DFT-PBEsol run on Hf3Se2, neutral vacancy on the hafnium sublattice (V_Hf) (10-fold site) in a sheet, 20-atom simulation cell, Hf-rich chemical potentials finished: ΔE_f = 3.66 eV
PET-OMat-S (machine-learned potential) run on LiZrMn2Se6 (space group P-3m1), neutral lithium-on-manganese antisite defect (Li_Mn), supercell size: 30 atoms, reference: pure elements (remark: doubtful: it includes the strain energy of another functional's geometry) finished: ΔE_f = -0.28 eV
PET-OMat-S (machine-learned potential) run on ScZr4Zn5 (space group P4/mmm), neutral vacancy on the zinc sublattice (V_Zn) (site 3 of 3), supercell size: 40 atoms, reference: pure elements finished: ΔE_f = 1.57 eV
DFT-r2SCAN run on ZrVRh6 (space group P4/mmm), neutral Rh-on-V antisite, 32-atom cell, from the pure elements finished: ΔE_f = 2.22 eV
PET-MAD-S 1.6 (machine-learned potential) run on HfZrCGe (space group P-6m2), neutral Ge vacancy (next to 6 Zr), 32-atom cell, from the pure elements finished: ΔE_f = 1.53 eV
r2SCAN+D4 run on AgCu7 (space group P2/m), neutral vacancy on the copper sublattice (V_Cu) (site 1 of 5), 32-atom simulation cell, Cu-rich chemical potentials finished: ΔE_f = 1.33 eV
DFT-PBEsol run on SrTiPt2Al (space group I-4m2), neutral vacancy on the aluminum sublattice (V_Al), supercell size: 25 atoms, reference: pure elements finished: ΔE_f = 2.52 eV
DFT-r2SCAN run on In3AlAs2Sb2 (space group Pmm2), neutral indium-on-antimony antisite defect (In_Sb) (next to 4 In), supercell size: 32 atoms, reference: pure elements finished: ΔE_f = 1.38 eV
MACE-MPA-0 (machine-learned potential) run on Hf3NbV8 (space group Cm), neutral vacancy on the hafnium sublattice (v_Hf) (next to 3 Hf, 1 Nb and 12 V), supercell size: 36 atoms, reference: pure elements finished: ΔE_f = 3.53 eV
DFT-HSE06 run on ScMn4Al8 (space group I4/mmm), neutral aluminum-on-manganese antisite defect (Al_Mn), supercell size: 26 atoms, reference: pure elements (remark: doubtful: it includes the strain energy of another functional's geometry) finished: ΔE_f = -1.21 eV
DFT-r2SCAN run on InAsO4 (indium orthoarsenate) (space group Cmcm), neutral vacancy on the indium sublattice (V_In), supercell size: 36 atoms, reference: pure elements finished: ΔE_f = 9.91 eV
DFT-PBEsol run on CaPd3Bi (space group Imma), neutral bismuth-on-calcium antisite defect (Bi_Ca), supercell size: 30 atoms, reference: pure elements finished: ΔE_f = 1.37 eV
DFT-r2SCAN run on Mg2Ga5 (space group I4/mmm), neutral magnesium-on-gallium antisite defect (Mg_Ga) (9-fold site), 28-atom simulation cell, Ga-rich chemical potentials finished: ΔE_f = 0.51 eV
DFT-HSE06 run on Sc6WSb2 (space group P31m), neutral vacancy on the scandium sublattice (V_Sc) (11-fold site), supercell size: 27 atoms, reference: pure elements (remark: doubtful: it includes the strain energy of another functional's geometry) finished: ΔE_f = 2.67 eV
vdW-DF-C09 run on V2Mo2Al3 (space group R-3m), neutral vacancy on the vanadium sublattice (v_V), supercell size: 28 atoms, reference: pure elements (remark: doubtful: it includes the strain energy of another functional's geometry) finished: ΔE_f = 2.13 eV
r2SCAN+D3(BJ)-ATM run on Sc6RuP2 (space group P31m), neutral vacancy on the scandium sublattice (V_Sc) (12-fold site), supercell size: 27 atoms, reference: pure elements finished: ΔE_f = 1.57 eV
r2SCAN+rVV10 run on Ta3W3B4 (space group C2), neutral vacancy on the boron sublattice (V_B) (site 2 of 3), supercell size: 30 atoms, reference: pure elements (remark: doubtful: it includes the strain energy of another functional's geometry) finished: ΔE_f = 2.28 eV
PET-MAD-S 1.6 (machine-learned potential) run on Hg2ZnSTe2 (space group Cm), neutral Hg-on-Te antisite (site 3 of 4), 36-atom cell, from the pure elements finished: ΔE_f = 1.39 eV
DFT-HSE06 run on LaPd3In2 (space group P6_3/mmc), neutral lanthanum interstitial (La_i), supercell size: 36 atoms, reference: pure elements (remark: doubtful: it includes the strain energy of another functional's geometry) finished: ΔE_f = 2.08 eV
PBEsol+D3(BJ) run on ordered Hg0.75Zn0.25S (space group P-43m), neutral zinc interstitial (Zn_i), supercell size: 32 atoms, reference: pure elements (remark: doubtful: it includes the strain energy of another functional's geometry) finished: ΔE_f = 0.62 eV
DFT-PBEsol run on Sr3LaPd4 (space group P4/mmm), neutral strontium interstitial (Sr_i), supercell size: 32 atoms, reference: pure elements (remark: doubtful) finished: ΔE_f = 2.98 eV
DFT-HSE06 run on MgZr3Ti2 (space group P4/mmm), neutral vacancy on the titanium sublattice (V_Ti), supercell size: 24 atoms, reference: pure elements (remark: doubtful: it includes the strain energy of another functional's geometry) finished: ΔE_f = 2.16 eV
DFT (LDA) run on Sc3GeN2 (space group P63/mmc), neutral Sc vacancy (6-fold site), 36-atom cell, from the pure elements (remark: doubtful: it includes the strain energy of another functional's geometry) finished: ΔE_f = 5.33 eV
DFT (LDA) run on Zr2Cu2Si2AsP (space group P4mm), neutral Cu interstitial, 32-atom cell, from the pure elements (remark: doubtful: it includes the strain energy of another functional's geometry) finished: ΔE_f = 0.91 eV